DFT results

compound, space group, method, result
LiAcAgGe2, "I-4m2, #119", r²SCAN, closest Ge–Ge contact distance 2.51 angstrom; shortest Ag–Ge bond length 2.67 angstrom; shortest Li–Ge bond length 2.67 angstrom; shortest Ac–Ge bond length 3.37 angstrom
CrRu6Ga5, Immm, r²SCAN, 3d orbital population per Cr atom (occupied states) 4.8; centroid of the occupied Cr 3d PDOS (E_F = 0) -1.88 eV; 4d orbital population per Ru atom (occupied states) 7.4; centroid of the occupied Ru 4d PDOS (E_F = 0) -2.16 eV; 4s orbital population per Ga atom (occupied states) 1.0; centroid of the occupied Ga 4s PDOS (E_F = 0) -7.37 eV
Cs2Li2CeSe4, "C2/m, #12", r2SCAN+rVV10, avg. Bader charge (Cs) 0.78 e; avg. Bader charge (Li) 0.87 e; avg. Bader charge (Ce) 1.86 e; avg. Bader charge (Se) -1.29 e
Mg8Ga3Sn3, "P-1, #2", r²SCAN, 4s orbital population per Ga atom (occupied states) 1.6; centroid of the occupied Ga 4s PDOS (E_F = 0) -5.67 eV; 4p orbital population per Ga atom (occupied states) 2.6; centroid of the occupied Ga 4p PDOS (E_F = 0) -3.23 eV; 5s orbital population per Sn atom (occupied states) 1.7; centroid of the occupied Sn 5s PDOS (E_F = 0) -7.35 eV